Calculated properties

Q: What does r2SCAN+D3(BJ) give for a neutral Se-on-Te antisite (site 1 of 2) in WMoSSe2Te (space group P3m1) (48-atom cell, from the pure elements)?
A: The energy of formation is -1.04 eV.

Q: What does r2SCAN+D3(BJ) give for MgRbSbBr6 (space group No. 149) (remark: doubtful)?
A: The directional harmonic mean hole mass ⟨1/mh*⟩⁻¹ is 6.418 mₑ.

Task: estimate the rev-vdW-DF2 result for Pd6ZrSi4 (space group No. 187).
Answer: density of electronic states g(E) within roughly 0.4 eV on either side of the Fermi level 0.401 states/eV per atom

Task: estimate the r2SCAN+SOC result for Cu substituting for Hf in Hf2Si (space group I4/mcm) (1 in 16) (remark: doubtful: it includes the strain energy of another functional's geometry).
Answer: energy of substitution 2.81 eV

Task: estimate the HSE12 result for a (110) film of SrSiAs2 (roughly 10 angstroms thick, using the ordered phase's crystallographic axes, outermost arsenic atoms replaced by bismuth).
Answer: calculated direct band gap 1.776 eV

Q: What does r2SCAN+D3(BJ) give for Cl substituting for S (site 1 of 8) in Hf2ZrNbS8 (space group P3m1) (1 in 32)?
A: The lattice parameter a is 3.573 angstrom, the lattice parameter c is 23.47 angstrom, the mean dopant–neighbour distance over the 3 closest atoms is 2.638 angstrom and the relative variation of the volume per atom is -0.232 %.

Q: What does DFT-r2SCAN give for the point defect B(C) (site 1 of 4) in Ge7Si5C4 (space group No. 1) (substituted fraction x = 1/8)?
A: The lattice parameter a is 3.498 angstrom, the lattice parameter b is 6.259 angstrom, the lattice parameter c is 12.29 angstrom, the mean distance between the dopant and the closest atom is 1.704 angstrom and the relative variation of the volume per atom is 0.759 %.

Q: What does PBEsol+D3 give for a neutral F vacancy in BaPbF6 (space group R-3m) (24-atom cell)?
A: The total spin moment ms of the cell is 1 Bohr magnetons and the maximum local spin moment is 0.352 Bohr magnetons.

Task: estimate the DFT-PBEsol result for the (11-20) facet of AlAuHf (space group No. 187) (4.4 Å slab).
Answer: density of electronic states g(E) within roughly 0.2 eV on either side of the Fermi level 0.958 states/eV per atom

Task: estimate the SevenNet-0 (machine-learned potential) result for the (100) surface of In3PAs2 (space group Imm2) (4.3 Å film).
Answer: specific surface energy 0.39 J m-2

Q: What does r2SCAN+D3(BJ) give for the point defect Hg(Ga) (5-fold site) in Ga4Au7Y3 (space group No. 2) (substituted fraction x = 1/8)?
A: The energy of substitution is 0.94 eV.

Task: estimate the rev-vdW-DF2 result for the point defect As(N) in AgH4WNS4 (space group No. 82) (substituted fraction x = 1/4).
Answer: photon energy at which the absorption coefficient reaches 10 μm⁻¹ 1.956 eV, reflectivity R(λ = 589 nm) 33.75 %, RI at 589 nm 3.464, Im(ñ) at 589 nm 0.994, RI at 193 nm 1.787 and Im(ñ) at 193 nm 1.403

Task: estimate the DFT-r2SCAN result for the point defect Au(Pd) (site 3 of 3) in ZnPd5Ti4 (space group No. 123) (substituted fraction x = 1/20).
Answer: density of electronic states g(E) within roughly 0.4 eV on either side of the Fermi level 0.975 states/eV per atom

Task: estimate the DFT (LDA) result for the point defect v(Pt)^× in PtSrO3 (space group No. 63) (30 atoms/cell) (remark: doubtful: the moment doesn't fit the electron count, so bands are partly filled on this k-mesh).
Answer: total spin moment ms of the cell 1.827 Bohr magnetons and maximum local spin moment 0.292 Bohr magnetons

Task: estimate the vdW-DF-cx result for a neutral Sr interstitial in SrLaGa2 (space group P-1) (32-atom cell, from the pure elements) (remark: doubtful: it includes the strain energy of another functional's geometry).
Answer: energy of formation 1.57 eV

Q: What does DFT-r2SCAN give for the (11-20) facet of InCr2Cl6 (space group No. 162) (9.3 Å slab)?
A: The valence band maximum below the vacuum level is 5.69 eV.

Q: What does DFT-HSE06 give for the (001) facet of GaLa2N3 (space group No. 15) (5.9 Å slab)?
A: The calculated band gap is 2.30 eV.

Q: What does DFT-PBEsol give for Au2Ni3Sn2 (space group R-3m)?
A: The density of electronic states g(E) within roughly 0.2 eV on either side of the Fermi level is 0.461 states/eV per atom, the polycrystalline shear modulus in the Voigt-Reuss-Hill approximation is 38.03 GPa, the polycrystalline Young's modulus (Hill) is 105.2 GPa, the C11 is 224.4 GPa, the C12 is 152.4 GPa and the C13 is 97.54 GPa.

Q: What does DFT-r2SCAN give for MnIr3 (space group P-6m2)?
A: The calculated band gap is 0.00 eV.

Task: estimate the PET-MAD-S 1.6 (machine-learned potential) result for the point defect Se(Pb)^× (site 2 of 5) in Sn3Pb5SSe7 (space group No. 6) (32-atom supercell, elemental reference states).
Answer: energy of formation 2.15 eV

Q: What does DFT-r2SCAN give for InLuSe2 (space group No. 8)?
A: The volume per atom is 27.7 Å3/atom.

Q: What does PET-OMAD-S (machine-learned potential) give for AuCs5AsP (space group No. 160)?
A: The volume per atom is 36.9 Å3/atom.

Task: estimate the HSEsol result for a sheet of Bi2O2BrI (space group No. 99) (1L nanosheet).
Answer: electron effective mass m* 0.22 mₑ

Q: What does mBEEF give for the (100) surface of KAuCl2 (space group C2/m) (12.2 Å film) (remark: doubtful: it includes the strain energy of another functional's geometry)?
A: The specific surface energy is 0.10 J m-2.

Task: estimate the DFT-PBEsol result for the (100) facet of CoSmGe (space group No. 62) (3.6 Å slab) (remark: doubtful).
Answer: total magnetic moment per atom 1.69 Bohr magnetons per atom

Task: estimate the HSE06+D3(BJ) result for a sheet of NbZrSe4 (space group No. 10) (2 monolayers) (remark: doubtful).
Answer: workfunction 5.16 eV

Task: estimate the DFT-r2SCAN result for the (010) facet of GaInSb2 (space group No. 26) (7.7 Å slab).
Answer: calculated direct band gap 0.885 eV
As measured, bulk Ga0.5In0.5Sb (alloy, F-43m) has a band gap of 0.43 eV.

Task: estimate the DFT-r2SCAN result for ScGe2 (space group No. 70).
Answer: density of electronic states g(E) within roughly 0.4 eV on either side of the Fermi level 0.397 states/eV per atom

Task: estimate the DFT-HSE06 result for a (100) film of MoB (around 8 angstroms thick, outermost molybdenum swapped out for tantalum).
Answer: workfunction 4.69 eV

Q: What does DFT-r2SCAN give for Zn12Si5GeO24 (space group No. 1)?
A: The average high-frequency dielectric constant is 3.022 and the mean long-wavelength refractive index is 1.738.

Q: What does DFT (LDA) give for SrRh2 (space group P63/mmc)?
A: The density of electronic states g(E) within roughly 0.4 eV on either side of the Fermi level is 1.073 states/eV per atom.

Task: estimate the DFT-r2SCAN result for the (110) facet of SbPS4 (space group No. 20) (5.4 Å slab).
Answer: specific surface energy 0.01 J m-2